Computed values

| formula | case | theory | remark | result |
|---|---|---|---|---|
| Ir(hfac)(CO)₂(ads) → Ir(CF₃C(O)CC(CF₃)O)(CO)₂(ads) + H(ads) on Ir(211) bearing 2.2 Si atoms per square nanometre | 1.82 nm² cell, hfac: hexafluoroacetylacetonate | RPBE//rev-vdW-DF2 | - | activation barrier from the adsorbed reactant 1.05 eV; energy of the transition state relative to the gas-phase reactant 0.24 eV |
| SiBrI₂* dissociation to SiBrI* and I* on Mo/Si-terminated t-MoSi₂(110) | - | RPBE//rev-vdW-DF2 | further bonds break past the saddle | activation barrier from the adsorbed reactant 0.12 eV |
| reaction N₂H₄* → NH₂NH* + H* on Ru(0001) precovered with 1.3 DMPD per nm² | 1.59 nm² cell, dmpd: 2,4-dimethylpentadienyl | RPBE//rev-vdW-DF2 | - | activation barrier from the adsorbed reactant 0.86 eV; reverse activation barrier from the separately adsorbed products 1.44 eV |
| BH₃* → BH₂* + H* on Rh(211) already carrying 10.3 × 10¹⁴ B adatoms/cm² | slab area 1.07 × 10⁻¹⁴ cm² per cell | optB88-vdW//rev-vdW-DF2 | the same calculation in rev-vdW-DF2 missed its lab check on clean surfaces' barriers | activation barrier from the adsorbed reactant 0.33 eV; reverse activation barrier from the separately adsorbed products 0.72 eV; energy of the transition state relative to the gas-phase reactant -2.07 eV; energy of the transition state less that on the clean surface, both relative to the gas 0.26 eV |
| dissociation of adsorbed CH₃CCHC(CH₂)O into adsorbed CH₂C(O)CHC and CH₃ on the Al-terminated Ni₂Al₃(10-11) surface | - | rev-vdW-DF2 | this method missed its lab check | activation barrier from the adsorbed reactant 0.99 eV |
| adsorbed CuCl splitting into Cu* and Cl* on the Al-terminated θ-CuAl₂ (001) facet precovered with 5.5 Cu per nm² | slab area 1.46 × 10⁻¹⁴ cm² per cell | rev-vdW-DF2 | this method missed its lab check on clean surfaces' barriers; an adsorbed state may be short-lived; the layer has a lower arrangement that the search missed; the surface itself rearranges; the layer rearranges into a lower form than its reference; a lower path, on which other bonds change too, may exist | activation barrier from the adsorbed reactant 0.24 eV |
| surface reaction Mo(CH₂CHCHCH₂)(CH₂CHCCH₂)_ads → Mo(CH₂CHCHCH₂)_ads + CH₂CHCCH₂_ads on Mo(110) with an O precoverage of 8.0 × 10¹⁴ atoms/cm² | slab area 1.12 × 10⁻¹⁴ cm² per cell | r2SCAN+rVV10//rev-vdW-DF2 | the same calculation in rev-vdW-DF2 missed its lab check on clean surfaces' barriers; the layer rearranges into a higher form than its reference, and a lower one may exist; DFT didn't follow the whole path | activation barrier from the adsorbed reactant 1.36 eV; reverse activation barrier from the separately adsorbed products 1.30 eV |
| *C₂H₅ → *CH₃CH + *H on NiAl(100) (Al-terminated) | - | r2SCAN+rVV10//rev-vdW-DF2 | the same calculation in rev-vdW-DF2 missed its lab check | activation barrier from the adsorbed reactant 1.34 eV |
| bond scission step Si₂H₆* → SiH₃SiH₂* + H* on the Ni/Si-terminated (111) facet of NiSi at an initial coverage of 6.9 Cl* per nm² | slab area 1.16 × 10⁻¹⁴ cm² per cell | optB88-vdW//rev-vdW-DF2 | the same calculation in rev-vdW-DF2 missed its lab check on clean surfaces' barriers; the surface itself rearranges | activation barrier from the adsorbed reactant 0.47 eV |
| reaction Ru(dmbd)(CO)3* → Ru(CO)3* + dmbd* on Al-terminated RuAl(100) precovered with 16.1 H per nm² | 1.61 nm² cell, dmbd: 2,3-dimethylbutadiene | rev-vdW-DF2 | this method missed its lab check on clean surfaces' barriers; DFT didn't follow the whole path | activation barrier from the adsorbed reactant 0.30 eV; energy of the transition state relative to the gas-phase reactant -2.07 eV |